- Mo2Zr4CN (P-3m1): LDA (remark: doubtful: it includes the strain energy of another functional's geometry) ΔH_f -0.5 eV atom⁻¹
- SnPb3O (Pm-3m): SevenNet-l3i5 (machine-learned potential) ΔH_f -0.3 eV atom⁻¹
- AgCuAl2 (Pmmm): PBE (remark: doubtful: it includes the strain energy of another functional's geometry) ΔH_f -0.1 eV atom⁻¹
- Fe3Co5 (Pm): PBEsol ΔH_f 0.0 eV atom⁻¹
- SrCaMg4Bi4 (P2/m): PBEsol ΔH_f -0.6 eV atom⁻¹
- Ta5TiC3Si3 (Cm): r2SCAN (remark: doubtful: it includes the strain energy of another functional's geometry) ΔH_f -0.5 eV atom⁻¹
- SnGe4Si (P21): PBEsol ΔH_f 0.0 eV atom⁻¹
- Sn3WSe3Te5 (P3m1): PBE (remark: doubtful: it includes the strain energy of another functional's geometry) ΔH_f 0.0 eV atom⁻¹